At the DFT (r2SCAN) level, an atomically thin sheet of SiP (2L, parallel orientation, P eclipsing P) shows an EA of 4.52 eV.

At the r²SCAN+D3(BJ) level, an atomically thin sheet of GaAlSeS (double layer, interlayer rotation 180°, Se–Se eclipsed across the interface) (remark: doubtful) shows an EA of 3.32 eV.

According to r²SCAN+D3(BJ), an atomically thin sheet of CaMgSbI has an EA of 3.54 eV.

At the DFT (LDA) level, a sheet of Po3Bi2 (two layers, turned 180°, Po over Po) shows an EA of 4.66 eV.

At the HSE06+D3 level, an atomically thin sheet of Sb2S2Te (double layer, interlayer rotation 180°, S–S eclipsed across the interface) shows an EA of 4.71 eV.

At the r²SCAN+D3(BJ) level, an atomically thin sheet of LuOBr (bilayer, parallel stacking, Br over Lu) shows an EA of 3.20 eV.

According to v2-sregTM, an atomically thin sheet of Te2As2S (bilayer, parallel stacking, Te over As) has an EA of 3.96 eV.

According to LAK, an atomically thin sheet of CaTlSCl (bilayer, parallel stacking, Tl over Cl) (remark: doubtful) has an EA of 6.22 eV.

At the HSE06+D3 level, an atomically thin sheet of ZrSeHI (two monolayers stacked with a 180° twist, selenium above iodine) (remark: doubtful) shows an EA of 2.33 eV.

According to HSE06@PBE, a sheet of CdBr2 (two layers, parallel, Br over Br) has an EA of 3.73 eV.

At the LAK level, an atomically thin sheet of InGaSSe2 (remark: doubtful) shows an EA of 3.71 eV.

According to rVV10, an atomically thin sheet of SnHgSe2 (2L, parallel orientation, Se eclipsing Se) (remark: doubtful) has an EA of 4.55 eV.

According to rVV10, an atomically thin sheet of GeP (bilayer, parallel stacking, P above subsurface P) has an EA of 4.79 eV.

According to r²SCAN+rVV10, an atomically thin sheet of BSe (180°-twisted bilayer with Se in the hollow position) has an EA of 3.01 eV.

At the HSEsol level, an atomically thin sheet of GaSe (2L, parallel orientation, Se eclipsing Se) shows an EA of 3.73 eV.

At the MS1 level, an atomically thin sheet of SiS2 (two monolayers stacked with a 180° twist, sulfur above deeper-lying sulfur) shows an EA of 4.70 eV.

According to TASK, a sheet of PbAt2 has an EA of 2.86 eV.